Within HSE06@PBE, a (110) thin film of HfSnS$_4$ (thickness ≈ 8 Å, indexed as {100} in the underlying cubic cell, O substituted for the outermost S) is found to have a theoretical smallest direct gap of 1.675 eV.

TaWS2Se2 [P3m1] was studied in r²SCAN+rVV10, where its density of states within about 0.4 eV of the Fermi level equals 0.350 states/eV per atom.